First-principles data

cubic Cu3AuI4(331) slab (space group P-43m) by r²SCAN+rVV10 => surface energy σ 0.2 J m-2
orthorhombic MnIr2(001) slab (space group Cmcm) by r2SCAN => surface energy σ 2.2 J m-2
rhombohedral KTaN2(10-11) slab (space group R-3m) by r²SCAN+rVV10 => surface energy σ 1.1 J m-2
trigonal Ag2HfO3(11-22) slab (space group P31m) by r2SCAN => surface energy σ 0.9 J m-2
monoclinic Ca2AgReO6(010) slab (space group P2_1/c) by r2SCAN => surface energy σ 0.7 J m-2
trigonal SrO2(10-12) slab (space group P3_121) by r2SCAN => surface energy σ 0.4 J m-2
hexagonal ZrTaC2(11-28) slab (space group P6_3/mmc) by r2SCAN => surface energy σ 2.5 J m-2
cubic TaBe2(111) slab (space group Fd-3m) by r2SCAN => surface energy σ 2.7 J m-2
rhombohedral KTh2(PO4)3(10-14) slab (space group R-3c) by r2SCAN (remark: perhaps lowered by a distortion) => surface energy σ 0.7 J m-2
ringwoodite (Mg2SiO4), (310)-oriented surface by r2SCAN => surface energy σ 1.8 J m-2
orthorhombic AgScSnSe4(011) slab (space group Imma) by r2SCAN => surface energy σ 0.4 J m-2
orthorhombic TiRuO4(100) slab (space group Cmmm) by r2SCAN => surface energy σ 0.9 J m-2
rhombohedral RbY3S4(0001) slab (space group R-3m), different surface termination by r²SCAN+rVV10 => surface energy σ 0.8 J m-2
cubic Nb3Sb(221) slab (space group Pm-3n) by r2SCAN => surface energy σ 2.1 J m-2
monoclinic MgNiGe2O6(110) slab (space group C2/c) by r2SCAN => surface energy σ 1.0 J m-2
orthorhombic Ba2MgSe3(101) slab (space group Pnma) by r²SCAN+rVV10 => surface energy σ 0.6 J m-2
hexagonal Mg4CdS5(11-20) slab (space group P6_3/mmc) by r²SCAN+rVV10 => surface energy σ 0.9 J m-2
half-Heusler ZrPtPb(100) slab by r²SCAN+rVV10 => surface energy σ 1.9 J m-2
monoclinic Ba4As2Te(20-1) slab (space group Cc) by r²SCAN+rVV10 => surface energy σ 0.6 J m-2
monoclinic K2Hf3Pd9As3P4(10-1) slab (space group Pm) by r²SCAN+rVV10 => surface energy σ 0.9 J m-2
hexagonal Y2Mg2Si2Te(10-10) slab (space group P6_3/mmc) by r²SCAN+rVV10 => surface energy σ 1.0 J m-2
tetragonal Ti2Ru4AlSi(210) slab (space group P4/mmm) by r2SCAN => surface energy σ 2.9 J m-2
tetragonal NaThIr3Si3(001) slab (space group P4/nmm) by r²SCAN+rVV10 => surface energy σ 0.4 J m-2
La6Rh5 (space group Pnnm), (102) surface by r2SCAN => surface energy σ 1.0 J m-2